B1 SrO by PBEsol+D3 => orientationally averaged effective hole mass (harmonic average) 0.794 m0
InNaO₂ [R3̄m] by PBE+D4 (remark: doubtful) => orientationally averaged effective hole mass (harmonic average) 1.516 m0